At the GGA-PBEsol level, RbCsAsBr5 (space group Imm2) shows a speed of sound (longitudinal, polycrystalline) of 2.178 km/s, a transverse acoustic velocity vT in polycrystalline form of 1.234 km/s and a Debye temperature from elastic constants of 122.5 K.

According to r²SCAN, PdKCsO2 (space group C2/m) has an effective mass of electrons of 1.92 m_0.

At the TPSS level, MgH2CdO2Cl2 (space group P3m1) shows a calculated bandgap energy of 3.2 eV.

According to LDA, PdCa2O4 (space group Cmmm) has a ΔHf of -2.3 eV/atom.

According to PBEsol+DMFT, AlRhRuHf (space group F-43m) has a largest paramagnetic-state d-shell local moment at long times of 0.027 Bohr magnetons, an instantaneous d-shell moment (maximum over sites) of 1.407 Bohr magnetons and a mass enhancement m*/m of 1.094.

According to GGA-PBEsol, CaTlNaS2 (space group C2/m) (remark: without LO-TO splitting) has a highest-frequency Γ mode without LO–TO splitting of 237 cm⁻¹.

At the r²SCAN+rVV10 level, PbK2GeBr6 (space group R3) shows a directional harmonic mean hole mass ⟨1/mh*⟩⁻¹ of 0.357 m_0.

At the N12 level, IrNiCuAl (space group F-43m) (on the lattice of IrPtCuAl) shows a net magnetization of 0.0 Bohr magnetons per atom.

At the EAM (force field) level, Cu5Co (space group Cmmm) shows an average volume per atom of 12 Å³ per atom.

According to r²SCAN, LiNO3 (space group R-3c) has a lowest ω_opt(Γ) (< 0 if imaginary) of 137.5 cm⁻¹.

At the HSE06 level, NaSbSe2 (space group R-3m) shows a lowest ω_opt(Γ) (< 0 if imaginary) of 34.58 cm⁻¹.

At the HSE06 level, AlGa4YN6 (space group P3m1) shows a calculated minimum direct energy gap of 3.044 eV.

According to HSE06+D3(BJ), Lu2ZrN2 (space group R-3m) has a calculated bandgap energy of 0.0 eV.

According to r²SCAN, ordered Ga0.2Al0.8N (space group I4/m) (uniaxial strain ∥ [001]: +1.5%) has a lowest ω_opt(Γ) (< 0 if imaginary) of 257.5 cm⁻¹, an average κL at 300 K of 26.49 W m-1 K-1, an in-plane (⊥ c) lattice thermal conductivity at 300 K of 27.31 W m-1 K-1, a c-axis lattice thermal conductivity at 300 K of 24.86 W m-1 K-1 and a Tr(κL)/3 at 300 K with zero isotopic mass variance of 26.66 W m-1 K-1.

According to GFN1-xTB (tight binding), ordered Sn0.125Si0.875 (space group R3) (in the GeSi7 lattice) has a near-Fermi-level density of states (DOS, window half-width ≈ 0.2 eV) of 0.142 states/eV per atom.

According to rev-vdW-DF2, W2ZrS5Se (space group Cm) (+0.75% (001) biaxial strain) has a strain-induced change in total energy of 0.834 meV atom⁻¹ and a ⟨σ∥⟩ (tension positive) of 0.872 GPa.

At the PET-OMat-S (machine-learned potential) level, Pt3Ir6ZrHf2 (space group C2/m) (+1.5% biaxial strain parallel to (001), zero out-of-plane strain) shows a lowest ω_opt(Γ) (< 0 if imaginary) of 79.44 cm⁻¹.

According to r²SCAN+rVV10, MoNbN (space group P4/nmm) (+2% (001) biaxial strain) has an average volume per atom of 13 Å³ per atom.

At the r²SCAN level, Cs2Al2P2S (space group C2/m) (+1% biaxial strain in the (001) plane) shows a lowest ω_opt(Γ) (< 0 if imaginary) of 51.20 cm⁻¹.

At the r²SCAN+D3(BJ) level, CSe (space group Pnma) (P = 1.5 GPa) (remark: doubtful) shows a unit cell dimension c of 3.862 Å.

At the r²SCAN+rVV10 level, TaSnVS6 (space group P3m1) shows a lowest ω_opt(Γ) (< 0 if imaginary) of -118.7 cm⁻¹.

According to vdW-DF-cx, LaSrAsS (space group R3m) has a Debye temperature from elastic constants of 303.2 K.

At the LDA level, Zn4MgSSe4 (space group I-4m2) (uniaxial strain ∥ [001]: -2%) shows a strain-induced change in total energy of 1.277 meV atom⁻¹ and a σ (uniaxial, tension positive) of -0.895 GPa.

According to PET-OMAD-S (machine-learned potential), CsRhSe2 (space group R3m) has an incompressibility of 58 GPa.